Simulation summary

Compound & Symmetry & Theory & Calculated density [g/cm^3] & ΔE vs. competing phases [meV/atom] & Cohesive energy of the solid [eV per atom] \\
\hline
orthorhombic Ba$_{3}$ZnO$_{4}$ & Cmc2$_{1}$ & r2SCAN & 5.75 & 118 & 4.77 \\